DFT results

When RbKCs₂Te₂ [P-4m2] is calculated with MACE-MPA-0 (machine-learned potential), the formation energy referenced to the F-43m phases of CsRbTe and CsKTe is 0.073 meV per atom.